First-principles data

formula	symmetry	case	theory	remark	result
4H-SiC	-	B-Mg pair (B$_{C}$–Mg$_{Si}$), global-minimum configuration found for each charge state	HSE06	the pair may not be bound; not checked against measurements	ΔE$_{form}$ at ε$_{vol}$ = -1.5% (hydrostatic), q = -3, E$_{F}$ at VBM 289 meV; ΔE$_{form}$ at ε$_{vol}$ = +1.5% (hydrostatic), q = -3, E$_{F}$ at VBM -287 meV; E$_{form}$(ε$_{biax}$ = -2%) − E$_{form}$(ε$_{biax}$ = 0), (001) plane, q = -3, E$_{F}$ = E$_{V}$ 560 meV; E$_{form}$(ε$_{biax}$ = +2%) − E$_{form}$(ε$_{biax}$ = 0), (001) plane, q = -3, E$_{F}$ = E$_{V}$ -1110 meV; change in defect formation energy at -1% strain under uniaxial stress along [100] for charge state -3, most favorable orientation, Fermi level at the VBM -45 meV; change in defect formation energy at +1% strain under uniaxial stress along [100] for charge state -3, most favorable orientation, Fermi level at the VBM -274 meV
diamond-cubic Ge	Fd$\bar{3}$m, cubic	Ga-N pair (Ga$_{Ge}$–N$_{Ge}$), global-minimum configuration found for each charge state	HSE06	-	ΔE$_{form}$ at ε$_{vol}$ = -1.5% (hydrostatic), q = -1, E$_{F}$ at VBM -158 meV; ΔE$_{form}$ at ε$_{vol}$ = +1.5% (hydrostatic), q = -1, E$_{F}$ at VBM 147 meV; E$_{f}$(ε) − E$_{f}$(0) for charge state q = -1 with E$_{F}$ at the VBM, biaxial strain ε = -2% in the (001) plane, most favorable orientation -408 meV; E$_{f}$(ε) − E$_{f}$(0) for charge state q = -1 with E$_{F}$ at the VBM, biaxial strain ε = +2% in the (001) plane, most favorable orientation 49 meV; change in defect formation energy at -1% strain under uniaxial stress along [110] for charge state -1, most favorable orientation, Fermi level at the VBM -148 meV; change in defect formation energy at +1% strain under uniaxial stress along [110] for charge state -1, most favorable orientation, Fermi level at the VBM 4 meV